First-principles data

formula  system  theory  remark  Ca 2p core-electron binding energy shift (ΔCEBE) relative to the pristine lattice [eV]
alpha-calcium difluoride  (H(i)–V(Ca)) defect complex, charge -1, atom: Ca with 8 F at 2.25 to 2.41 Å, 3.8 Å from the defect  HSE06 ΔSCF on r2SCAN geometries  such values missed their lab check, which had only other elements  -0.71